First-principles data

CsRb2AgF4 (Imm2, no. 44) / r²SCAN+D3(BJ) / calculated bandgap energy: 2.70 eV
zinc-blende SiGe, +3.6% shear, axes [001] and [110] / WC / calculated bandgap energy: 0.26 eV; vs experimental value: Si0.5Ge0.5 (alloy, amorphous): optical gap 1.45 eV (film, hydrogenated a-Si,Ge:H, about 50 at.% Ge, glow discharge, Tauc plot)